gaseous SiCl(OiPr), name: chloro(isopropoxo)silicon
functional: ωB97M-V//ωB97X-D3(BJ)
remark: not checked against measurements
AEA: 0.33 eV

gaseous MoO2Cl(SMe2), name: chloro(dimethyl sulfide)dioxomolybdenum
functional: ωB97M-V//ωB97X-D3(BJ)
remark: not checked against measurements
AEA: 1.66 eV

gaseous AlH2(NHMe), name: dihydrido(methylamido)aluminium
functional: B2GP-PLYP-D3(BJ)//ωB97X-D3(BJ)
remark: not checked against measurements; the ion is at best metastable
AEA: -0.22 eV
vertical detachment energy (VDE) of the anion: 0.44 eV

gaseous SnHEt3, name: triethylhydridotin
functional: r2SCAN-D4//ωB97X-D3(BJ)
remark: not checked against measurements; the ion is at best metastable
AEA: -0.46 eV
vertical detachment energy (VDE) of the anion: 0.80 eV